cubic RhAl (Pm-3m), unsupported 1.05-nm-thick nanosheet with (110) faces, made, 5 ML, T = 300 K, I ∥ [001] by r²SCAN (remark: not checked against measurements) => ballistic Landauer conductance per width 9.03 G₀/nm, ballistic conductance normalised to cross-sectional area 0.664 ×10¹⁵ S/m², (G_bal/A)/(G_bal/A)_bulk 1.42, fraction of bulk conductivity at the same constant scattering time 1.24
reaction Al(hfac)(CH3)2* → Al(hfac)(CH3)* + CH3* on Ru(0001), hfac: hexafluoroacetylacetonate by r2SCAN+rVV10//rev-vdW-DF2 (remark: the same calculation in rev-vdW-DF2 missed its lab check) => activation energy from the adsorbed reactant 0.12 eV, transition-state energy relative to the gas-phase reactant -3.39 eV
amorphous WO3 with 4.1 OH per nm² (a model of tungsten's native oxide), bis(tert-butylimido)bis(dimethylamido)molybdenum adsorbed, 1.46 nm² cell, gas at 10 Pa by transition-state theory on r2SCAN+rVV10 (remark: not checked against measurements; one patch of a glass that a learned potential made) => log10 θ_eq of the intact molecule at 250 °C, neglecting reactions -4.3
amorphous mixed oxide of indium, gallium and zinc in the atomic proportions 2:1:2, In atom (neighbours O at 2.12, 2.13, 2.16, 2.22, 2.24 and 2.35 Å; nearest metal Ga at 3.14 Å), pristine structure from quench run 2 by r²SCAN (remark: not checked against measurements; a learned potential made the glass) => ΔE_B(In 1s, initial state) with respect to the pristine-film In average 0.09 eV
(2×1)-reconstructed Si(100) surface with each dimer atom capped by a single Cl, etch step (*Si)2(*SiCl)Si• + ClF3(g) → (*Si)2(*SiCl)SiF + ClF2(g) (the dangling bond taking F from ClF3), simulation cell of 1.18 nm² by r2SCAN+rVV10 (remark: this method missed its lab check on barriers; a structure isn't fully relaxed; no saddle was found; other bonds change too; semilocal DFT tends to lower or remove radicals' barriers) => overall reaction barrier, taken as the greatest climb from any state to a later one on the energy profile including desorption 2.42 eV
reaction SiH3N(CH3)2* → N(CH3)2* + SiH3* on Si-terminated IrSi(011) (axes b < a < c) precovered with 3.8 PF3 per nm², in-plane cell area 1.57 nm² by RPBE//rev-vdW-DF2 (remark: only an estimate, as no saddle converged; the reactant is unbound in this method, so this means little) => activation energy from the adsorbed reactant 1.03 eV
zinc-blende SiGe, Zn_i, alloy with ordered site occupancies, energetically preferred defect structure taken separately for each charge by HSE (remark: not checked against measurements) => relaxation volume ΔV_rel of the +1 charge state, Fermi energy at the valence band edge 13.8 Å^3, relaxation volume at charge +1, Fermi level at the bottom of the conduction band 11.0 Å^3, strain derivative of the defect formation energy, dE_f/dε, for biaxial tension in the (001) plane, q = +1, E_F at the VBM -95 meV/%, linear coefficient of E_f(ε) for uniaxial stress in the [110] direction, ε > 0 in tension, charge state +1, ε_F at the VBM -46 meV/%
CaZrO3 perovskite, biaxially strained (001) film, ε = 0%, Pnma structure by GGA-PBEsol (remark: not checked against measurements) => total-energy difference (strained minus stress-free cell) 0.0 meV per formula unit, mean biaxial stress (negative if compressive) 0.0 GPa
CF2/hydroxylated wz-ZnO(0001) with a bridging OH coverage of 5.6 nm⁻², coverage 0.92 per nm², reacted: split into CF (on O and Zn) and F (on Zn), 1 C-F bond opened by ωB97M-V//r2SCAN+rVV10 (remark: not checked against measurements; the slab has an unscreened polarization field; other products may be lower) => reactive chemisorption energy, gas-phase reference (negative = exothermic) -3.67 eV
bare (111) face of copper, reaction Hf(NMe2)4 → C8H23HfN4* + H* (by C-H scission; Hf(NMe2)4 = tetrakis(dimethylamido)hafnium) at a full inhibitor layer of hexafluoroacetylacetone (enol) (bound by Hhfac → C5HO2F6* + ½ H2; 2.7 per nm²), less one molecule per cell,, A = 1.48 nm² per cell by optB88-vdW//r2SCAN+rVV10 (remark: not checked against measurements; a product has no bond to the surface, and might desorb; the inhibitors move aside, over an unknown barrier) => E(adsorbed products) − E(separated reactants) -1.17 eV
Nb(CH3)3Cl2 + HCl → Nb(CH3)2Cl3 + CH4 (gas-phase protonolysis) by PBE0-D3(BJ)//ωB97X-D3(BJ) (remark: the same calculation in ωB97M-V missed its lab check on transition metals' reaction enthalpies) => 298 K reaction enthalpy -152.1 kJ/mol
clean (001)-oriented C54 TiSi2 surface, surface Si atom (bonded to 2 Si and 3 Ti, and to O of the adsorbate; 0.1 Å above the adsorbate-free surface's top heavy atom) beside adsorbed atomic O, coverage 0.64 × 10¹⁴ cm⁻² by r2SCAN ΔSCF on r2SCAN+rVV10 geometries (remark: its lab check passed, but had no case like this; the thin slab distorts; the surface is metastable, as it has a lower form) => BE(Si 2p3/2) relative to the Fermi edge with single-line experimental calibration 99.76 eV, Si 2p3/2 binding energy shift relative to the substrate peak 0.79 eV, initial-state contribution to the substrate-referenced silicon 2p3/2 binding-energy shift 0.69 eV, Si 2p3/2 XPS shift due to final-state effects, measured from the substrate's own peak 0.10 eV
low-density amorphous InGaZnO4 (5.53 g/cm³), O atom (neighbours Zn at 1.98 Å (which has 4 O), Zn at 2.04 Å (3 O), In at 2.13 Å (4 O), In at 2.28 Å (5 O); 3.39 Å from the defect) at an O vacancy (charge +1; the missing O was bonded to 1 Ga and 2 Zn; nearest metals Ga at 1.6 Å, Zn at 1.9 Å, Ga at 3.0 Å, Zn at 3.2 Å and Ga at 3.7 Å) by r²SCAN (remark: not checked against measurements; a learned potential made the glass; this form is never the stable one in HSE06) => ¹⁷O a_iso -51.3 MHz, principal value of A(¹⁷O) with the smallest magnitude -41.1 MHz, principal ¹⁷O HFCC (middle in magnitude) -41.3 MHz, largest-magnitude principal value of the ¹⁷O hyperfine tensor -71.4 MHz
dissociation of adsorbed Al(C2H5)3 into adsorbed Al(C2H5)2 and C2H5 on mixed Al/Sc-terminated Al3Sc(111) precovered with 16.4 aluminum atoms per nm², in-plane cell area 1.16 nm² by RPBE//rev-vdW-DF2 (remark: the surface itself rearranges; an adsorbed state may be short-lived) => activation energy from the adsorbed reactant 0.27 eV
missing O atom with H added, near the boundary of amorphous Al2O3 on amorphous InGaZn4O7, in the amorphous InGaZn4O7, 6.4 Å away from interface 1 by r²SCAN (remark: one site in one model; a lower structure may be missing; the passivant doesn't stay bonded at the defect; includes a wider rearrangement of the stack; not checked against measurements) => H binding energy relative to interstitial H 6.9 Å into a-InGaZn4O7, positive if bound, E_F at the VBM of a-InGaZn4O7 -0.14 eV, H binding energy relative to interstitial H 6.9 Å into a-InGaZn4O7, positive if bound, E_F at midgap of a-InGaZn4O7 -0.14 eV
an O vacancy in amorphous In-Ga-Zn oxide (In:Ga:Zn = 10:1:1), 177-atom sample no. 1 by r²SCAN (remark: a learned potential made the glass; not checked against measurements) => mean ΔE over all O sites (local relaxation only, reference: most stable form found), charge +2 1.21 eV, standard deviation of the energy over all oxygen sites, charge +2, each only locally relaxed 0.59 eV
the aqueous cleavage of the Si-N bond of Si(NH2)2F-NH2 (a cluster model of silicon nitride) by acid hydrolysis with H3O⁺, 3 further explicit waters, etchant at 1 mol/L, associative path by DLPNO-CCSD(T)/CBS//B3LYP-D4 plus ωB97M-V/SMD solvation (remark: this method missed its lab check; in ωB97M-V/SMD it lies below a neighboring minimum, so is no barrier from that side) => free energy of the hydrogen-transfer transition state TS2 with respect to the isolated reactants at 25 °C -13.7 kJ/mol, ΔG(separated reactants → TS3) at 25 °C with 2 H transfers in TS3 -16.2 kJ/mol
3C-SiC (F-43m), Ti on Si's site, neutral by r2SCAN + T-matrix and Boltzmann transport (remark: this method missed its lab check; may not be converged in the phonon mesh) => lattice thermal conductivity at 300 K for a defect concentration of 1 × 10¹⁷ cm⁻³ 504 W/m-K, κ_lat(300 K) at a defect concentration of 1×10¹⁸ cm⁻³ 495 W/m-K, κ_ph (T = 300 K, n_def = 1 × 10¹⁹ cm⁻³) 436 W/m-K, lattice contribution to the thermal conductivity at 300 K with 1 × 10²⁰ defects per cm³ 282 W/m-K, k_L (300 K, defect conc. 1e21 cm⁻³) 134 W/m-K
the gas-phase dissociative electron attachment e⁻ + ZrCl2(NH2) → ZrCl(NH2)⁻ + Cl by B2GP-PLYP-D3(BJ)//ωB97X-D3(BJ) (remark: not checked against measurements) => 0 K thermochemical limit for the reaction 4.50 eV
hexagonal TaB2, r²SCAN geometry by r2SCAN+SOC + Boltzmann transport with a constant mean free path (remark: not checked against measurements) => transverse Lorentz-force magnetoresistance Δρ/ρ (mean over three axes, B × MFP = 100 T nm) 0.89 %, transverse Lorentz-force magnetoresistance Δρ/ρ (mean over three axes, B × MFP = 1000 T nm) 24 %, longitudinal orbital magnetoresistance Δρ/ρ at Bℓ = 100 T nm, averaged over three axes 0.36 %, longitudinal orbital magnetoresistance Δρ/ρ at Bℓ = 1000 T nm, averaged over three axes 12 %
N-terminated rock-salt TaN(111) / hcp Ru(0001) junction, stacking from bottom to top, 3:4 coincidence cell, strain ≤ 0.2%, close-packed rows rotated by 30° from one crystal to the next by GGA-PBEsol (remark: the same calculation in r2SCAN missed its lab check; an idealized interface) => work of adhesion W_ad of the TaN (lower)/Ru (upper) interface 2.12 J/m2
product complex of the gas-phase reaction Ru(EtCp)2 + Si(NH2)4 → Ru(NHSi(NH2)3)(EtCp) + EtCpH, singlet; second reactant: a molecular model of an amino group; surface modeled: silicon nitride; EtCpH: 1-ethylcyclopentadiene by ωB97M-V//ωB97X-D3(BJ) (remark: not checked against measurements) => enthalpy at 298 K with respect to the infinitely separated reactants 156.8 kJ/mol
Mo2N (I41/amd), randomly placed N vacancies, 6.2 per 100 lattice sites, or 19% of the N sites by GGA-PBEsol (remark: the perfect host distorts too; even the perfect host changes shape in PBEsol, so it may not keep this structure) => electronic density of states at the Fermi energy, N(E_F) 0.56 states/(eV atom)
hydroxylated (-111)-oriented monoclinic HfO2 surface with 2.3 × 10¹⁴ terminal and 2.3 × 10¹⁴ bridging OH per cm², band of the skeletal bend at C bonded to two C and N (mixed with the skeletal bend at CH bonded to two C; skeletal bend at Hf bonded to N and six O; the 3rd highest in wavenumber of 4 such; one mode per cell) at the reacting site after the step OH* + aniline → NHPh* + H2O, in-plane cell area of 1.3 nm² by rev-vdW-DF2 (remark: such values missed their lab check in r2SCAN+rVV10; the product may have lower forms) => ω_harm 478 cm⁻¹
hexagonal Ti (P6_3/mmc), [10-10] tensile deformation with full transverse and shear relaxation by r²SCAN (remark: in r2SCAN the structure is unstable, or nearly so, even before it's strained; run without spin, though a magnetic state lies lower at the highest stress) => ΔV/V_0 at 1% tensile strain 0.4 %, ΔV/V_0 at 2.5% tensile strain 0.9 %, ΔV/V_0 at 5% tensile strain 1.7 %, ΔV/V_0 at 7.5% tensile strain 2.5 %, ΔV/V_0 at 10% tensile strain 3.1 %, ΔV/V_0 at 12.5% tensile strain 3.4 %
hydroxylated (111) facet of bixbyite-structured In2O3 with 3.4 bridged OH groups/nm², band of the bend of OH bonded to three In (the higher in wavenumber of 2 such; 3 modes per cell), in-plane cell area of 1.8 nm² by GGA-PBEsol (remark: not checked against measurements; rough, from few k-points) => infrared band strength per cell, summed over the two in-plane axes 320 km/mol
baddeleyite (ZrO2), Cu_Zr by DD-RSH-CAM => shortest Cu–O separation, defect charge +3 1.76 angstrom, Cu off-site displacement, q = +3 0.92 angstrom, shortest Cu–O separation, defect charge +1 1.91 angstrom, Cu off-site displacement, q = +1 0.60 angstrom, shortest Cu–O separation, defect charge 0 1.88 angstrom, Cu off-site displacement, q = 0 0.57 angstrom
perovskite SrTiO3 with 1 Mg for Sr in 4 formula units, stress-free, space group Pm by DD-PBE0 on r2SCAN+rVV10 geometries (remark: not checked against measurements) => calculated energy gap 3.98 eV
aqueous-phase attack of the HF2⁻ ion that cleaves the Si–N bond of SiF3-NHSi(OH)3 (a cluster representing silicon nitride), 3 additional explicit water molecules, 1 M etchant, associative mechanism by LC-ωPBE-D3(BJ)/SMD//B3LYP-D4 (remark: this method missed its lab check; the vibrations don't confirm a saddle) => free energy of TS1 (Si–F formation with H transfer) relative to the isolated reactants at 25 °C 21.2 kJ/mol
Cl–H bond scission of HCl* to Cl* + H* over the Si termination of tetragonal MoSi2(112) by RPBE//rev-vdW-DF2 (remark: not checked against measurements) => reaction energy at infinite separation of the adsorbed species -1.74 eV
gaseous W(CO)(N2)⁺, sextet, cation of: carbonyl(dinitrogen)tungsten by ωB97X-D3(BJ) => net atomic charge of tungsten in the Hirshfeld scheme 0.54 e, Hirshfeld charge on the CO ligand 0.21 e, Hirshfeld charge on the dinitrogen ligand 0.24 e, spin population (Hirshfeld) of the tungsten atom 4.53, Hirshfeld ρ_s(CO ligand) 0.32, Hirshfeld spin population on the dinitrogen ligand 0.15
the aqueous cleavage of the Hf-O bond of Hf(OH)3-OHf(OH)3 (a cluster model of HfO2) by water (helped by NH3), 3 further explicit waters, etchant at 1 mol/L, hydrolysis by r2SCAN-D4/SMD//B3LYP-D4 (remark: this method missed its lab check; the metal has fewer neighbors than in many solids, so may react far more easily than its film; the metal may hold too few waters; ωB97M-V's barriers on metals are below measured ones; forms with a further bridge, which can be much lower, were left out) => largest free energy barrier at 25 °C measured from the reactants or any preceding minimum 53.6 kJ/mol, log10(k_Eyring/s⁻¹) per bond at 25 °C with 1 mol/L etchant 3.4